Compound, Space group, System, Functional, Remark, Result
Sc2Y2Ge2N, I4/mmm, -, r²SCAN+SOC, -, density of states within about 0.2 eV of the Fermi level 0.791 states/eV per atom
HfZrCSi, P4/mmm, -, PBEsol, -, density of states within about 0.2 eV of the Fermi level 0.189 states/eV per atom; mean Fermi velocity 4.106 10⁵ m/s; shear modulus (Hill average) 94.64 GPa; Young's modulus (Hill average) 237.4 GPa; elastic constant C11 287.0 GPa; elastic constant C12 140.5 GPa
MgHf4N5, I4/m, "(001) surface, 8.9 Å film", HSE06, -, density of states within about 0.2 eV of the Fermi level 0.137 states/eV per atom
W5Nb2, R-3m, "(0001)-oriented surface, 6.4 Å thick film", HSE06, -, density of states within about 0.2 eV of the Fermi level 0.757 states/eV per atom
Zn2Pt2Ba, I4/mmm, "(100)-oriented surface, 6.5 Å thick film", r2SCAN, doubtful, density of states within about 0.2 eV of the Fermi level 0.290 states/eV per atom
Ag2Pd5Sc, I4/mmm, "(100)-oriented surface, 9.9 Å thick film", v2-sregTM, -, density of states within about 0.2 eV of the Fermi level 0.504 states/eV per atom
Pd6SiSb2, P-62m, "(10-10) surface, 12.1 Å film", HSE06, -, density of states within about 0.2 eV of the Fermi level 0.125 states/eV per atom
MoW2TaN4, P-6m2, "(11-20)-oriented surface, 4.3 Å thick film", HSEsol+SOC, -, density of states within about 0.2 eV of the Fermi level 0.317 states/eV per atom
AlY, Pm-3m, "(110) surface, 15.1 Å film", LDA, -, density of states within about 0.2 eV of the Fermi level 0.506 states/eV per atom
AuTa5, Cmmm, -, HISS, -, density of states within about 0.2 eV of the Fermi level 0.709 states/eV per atom
CuSrGe, I41md, -, r²SCAN+D3(BJ), -, density of states within about 0.2 eV of the Fermi level 0.434 states/eV per atom
AlCuW, P3112, -, r2SCAN, -, density of states within about 0.2 eV of the Fermi level 0.549 states/eV per atom
PdCo2La6, -, "thin film exposing the (11-20) face, ~14 Å slab cut parallel to {10-10} of the hexagonal parent structure, with Y occupying the outermost La sites", HSEsol, -, density of states within about 0.2 eV of the Fermi level 0.845 states/eV per atom
Ta8W, I4/mmm, -, r2SCAN, -, density of states within about 0.2 eV of the Fermi level 1.135 states/eV per atom
Pd8Mg, I4/mmm, "(100)-oriented surface, 8.2 Å thick film", r2SCAN, -, density of states within about 0.2 eV of the Fermi level 1.352 states/eV per atom
CuRuYLa, F-43m, "(110)-oriented surface, 7.3 Å thick film", PBEsol, -, density of states within about 0.2 eV of the Fermi level 0.711 states/eV per atom
La2IrPd, Amm2, "(010) surface, 3.9 Å film", PBEsol, -, density of states within about 0.2 eV of the Fermi level 0.776 states/eV per atom
La2Mg6Ge3, P-62m, "(10-10)-oriented surface, 14.2 Å thick film", r2SCAN, -, density of states within about 0.2 eV of the Fermi level 0.363 states/eV per atom
Ni4Pt2Co, -, "thin film exposing the (100) face, approximately 8 Å thick, indexed in the ordered unit cell, with Au on the outermost Pt sites", HSE06, -, density of states within about 0.2 eV of the Fermi level 0.306 states/eV per atom; spin polarisation near the Fermi level -27.24 %; largest spin moment on one atom 2.322 μB
Y2InP, R-3m, "(11-20) surface, 5.8 Å film", r2SCAN, -, density of states within about 0.2 eV of the Fermi level 0.776 states/eV per atom
PtBa2, R-3m, "(11-20)-oriented surface, 13.5 Å thick film", TM, -, density of states within about 0.2 eV of the Fermi level 0.662 states/eV per atom
AlCrTi4C2, P-6m2, -, r2SCAN, -, density of states within about 0.2 eV of the Fermi level 0.481 states/eV per atom; spin polarisation near the Fermi level 23.82 %; shear modulus (Hill average) 99.60 GPa; Young's modulus (Hill average) 235.7 GPa; elastic constant C11 296.6 GPa; elastic constant C12 59.23 GPa
WTa2, -, "thin film exposing the (110) face, t_film ≈ 9 Å, surface ∥ parent {611}_cubic, outermost W → Nb", WC, -, density of states within about 0.2 eV of the Fermi level 1.007 states/eV per atom
B27-TiB, -, "(110)-oriented surface, 8.1 Å thick film", MVS, -, density of states within about 0.2 eV of the Fermi level 0.512 states/eV per atom
GeSiCSn, Pmm2, "(100) surface, 16.2 Å film", PBEsol, -, density of states within about 0.2 eV of the Fermi level 0.137 states/eV per atom
RhLaAsF, P4/nmm, -, HSE06, -, density of states within about 0.2 eV of the Fermi level 0.199 states/eV per atom
Ga3La, C2/m, "(001)-oriented surface, 6.9 Å thick film", HSE06, -, density of states within about 0.2 eV of the Fermi level 0.550 states/eV per atom
SnNi5As2, Immm, "(001)-oriented surface, 16.7 Å thick film", r2SCAN, -, density of states within about 0.2 eV of the Fermi level 0.608 states/eV per atom
Ga2ScLa, Fm-3m, -, HISS, -, density of states within about 0.2 eV of the Fermi level 0.359 states/eV per atom; mean Fermi velocity 6.845 10⁵ m/s
InNi2CoSb, P-6m2, "(11-20)-oriented surface, 4.1 Å thick film", HSE06, -, density of states within about 0.2 eV of the Fermi level 0.635 states/eV per atom
Hf3Mn2Fe, P4/mmm, "(110) surface, 8.8 Å film", PBEsol, -, density of states within about 0.2 eV of the Fermi level 1.031 states/eV per atom; spin polarisation near the Fermi level -54.07 %; largest spin moment on one atom 2.435 μB
GaRuHf, P-62m, -, AM05, -, density of states within about 0.2 eV of the Fermi level 0.303 states/eV per atom